Simulation summary

## a-InGaO (In:Ga = 3:1), In atom (neighbours O at 2.08, 2.18, 2.18 and 2.19 Å; H at 1.92 Å; nearest metal In at 3.09 Å; 1.92 Å from the defect) at an O vacancy holding one H (charge +1; as H on metal; the missing O was bonded to 3 In and 1 Ga; nearest metals In at 2.1 Å, In at 2.4 Å, In at 2.5 Å, Ga at 3.2 Å and Ga at 3.4 Å)
r2SCAN meta-GGA results
remark: such values missed their lab check, which had only other elements; a learned potential made the glass; includes a lasting rearrangement of the glass
¹¹⁵In nuclear quadrupole coupling constant (C_Q): -223 MHz
asymmetry parameter of the nuclear quadrupole interaction: 0.71

## InGaZnO₄ (amorphous, quench rate = 270 K/ps), In atom (bonded to 4 O at 2.02 to 2.13 Å), melt-quench model no. 1, without defects
r2SCAN with semicore states results
remark: such values missed their lab check, which had only other elements; a learned potential made the glass
¹¹⁵In nuclear quadrupole coupling constant (C_Q): -222 MHz

## a-InZnO (In:Zn = 1:1), In atom (bonded to 5 O at 2.02 to 2.18 Å), melt-quench model no. 1, without defects
r2SCAN meta-GGA results
remark: such values missed their lab check, which had only other elements; a learned potential made the glass
¹¹⁵In nuclear quadrupole coupling constant (C_Q): 147 MHz
asymmetry parameter of the nuclear quadrupole interaction: 0.43

## amorphous InGaZnO_x (In/Ga/Zn molar ratio 5/1/6), In atom (bonded to 6 O; 3.80 Å from the defect) at an O vacancy holding one H (charge -1; as H on metal; the missing O was bonded to 1 In, 1 Ga and 1 Zn; nearest metals Ga at 1.8 Å, Zn at 2.1 Å, In at 2.7 Å, In at 3.0 Å and Zn at 3.0 Å)
LAK on r2SCAN geometries results
remark: such values missed their lab check, which had only other elements; a learned potential made the glass; it may ionize in a larger cell; metals trap two of the electrons, and in HSE06 such forms are almost never as stable as charge +1; includes a lasting rearrangement of the glass
¹¹⁵In nuclear quadrupole coupling constant (C_Q): -123 MHz